| compound | case | theory | remark | result |
|---|---|---|---|---|
| Si(111) with one H on each top Si atom | etch step (*Si)GeCl3 + H(g) → *Si• + GeHCl3(g) (H• breaking the last Ge-Si back bond, from the Ge side), 1.15 nm² cell | HSE06-D3(BJ)//r2SCAN+rVV10 with a ωB97M-V cluster correction | not checked against measurements; its electronic state is in doubt | final-state energy before desorption, relative to the separated reactants -0.79 eV; desorption energy (E_des) of the gas-phase product 0.43 eV |
| SiC(ads) → C(ads) + Si(ads) on Rh(211) | - | optB88-vdW//rev-vdW-DF2 | not checked against measurements | reaction energy E_rxn, non-interacting separate adsorbates -0.94 eV |
| the reaction PO* → O* + P* on Al-terminated RuAl(100) | - | rev-vdW-DF2 | not checked against measurements | reaction energy E_rxn, non-interacting separate adsorbates -0.82 eV |
| a-Al2O3 with an OH site density of 7.2 sites/nm² | reaction O-[C10H23Si]* + MoCl5 → O-MoCl4* + [C10H23Si]Cl at a full inhibitor layer of (dimethylamino)dimethyl(octyl)silane (bound by SiMe2(nOct)(NMe2) + H* → SiC10H23* + C2H7N; 2.7 per nm²), less one molecule per cell,, 1.11 nm² cell | HSE06-D3(BJ)//r2SCAN+rVV10 | not checked against measurements; energies may be too low, as the slab itself rearranged; one patch of a glass that a learned potential made; the slab has a lower form | adsorbed-product state energy with respect to the isolated reactants -1.23 eV |
| surface step RuCl4* + Al* → RuCl3* + AlCl* on the (0001) face of ruthenium | - | r2SCAN+rVV10//rev-vdW-DF2 | this method puts whole depositions too far uphill | reaction energy E_rxn, non-interacting separate adsorbates -0.05 eV |
| HI* + O* → OH* + I* on Mo(111) | - | rev-vdW-DF2 | not checked against measurements | reaction energy E_rxn, non-interacting separate adsorbates -1.81 eV |
| dissociation step cyclo[C(CH2CH3)(SiH3)CHCHCHCH]_ads → CpEt_ads + SiH3_ads on the NiSi(111) slab with Ni and Si in its terminating layer | - | optB88-vdW//rev-vdW-DF2 | not checked against measurements | reaction energy E_rxn, non-interacting separate adsorbates -1.20 eV |
| dissociation of SiI3N(C(CH3)(NCH3))(CH3)* into Me-amd* and SiI3* on Si-terminated CoSi2(111) | Me-amd: N,N'-dimethylacetamidinate | rev-vdW-DF2 | not checked against measurements; a lower, chelated state may have been missed | reaction energy E_rxn, non-interacting separate adsorbates -1.61 eV |